Simulation summary

Q: What does HSE06 on r2SCAN geometries give for an O atom (bonded to 2 Ga and 1 Zn; 2.79 Å from the defect) at an O vacancy holding one H (charge -1; as H on metal; the missing O was bonded to 1 In, 2 Ga and 1 Zn; nearest metals Ga at 1.8 Å, In at 2.5 Å, Ga at 2.5 Å, Zn at 2.7 Å and Zn at 2.9 Å) in amorphous InGaZnO$_{4}$ with a low mass density of 5.53 g cm⁻³ (remark: such values missed their lab check; a learned potential made the glass; it may ionize in a larger cell; metals trap two of the electrons, and in HSE06 such forms are almost never as stable as charge +1; includes a lasting rearrangement of the glass)?
A: The C_Q(¹⁷O) is 6.07 MHz.